TaTe4I (P-1)
functional: r2SCAN+D4
conduction-band density of states effective mass: 2.40 m₀
minimum interband spacing to the next-higher band over near-edge electron states: 0.57 eV
m*e along the lightest axis: 0.46 m₀
heaviest principal electron mass: 2.55 m₀
vertical energy gap from the conduction band edge to the next band up: 1.15 eV
valence-band DOS effective mass: 0.84 m₀